Within r²SCAN molecular dynamics, the recoil ejection of TiO from the surface of initially bare TiN(100) with 8.4 O_N substitutions per nm² (10.32 eV recoil along the outward surface normal applied to TiO as a unit, bridging ligands included, 2 Ti-N, 2 Ti-O and 4 O-Ti surface bonds, Ti 0.36 Å beneath the topmost atom, 0.71 nm² supercell, T = 0 K, single MD trajectory) is found to have a force on the TiO group directed back towards the surface at 110.12 fs of 0.95 eV/Å, a force on the TiO group directed back towards the surface at 149.42 fs of 0.41 eV/Å and a force on the TiO group directed back towards the surface at 197.08 fs of 0.18 eV/Å.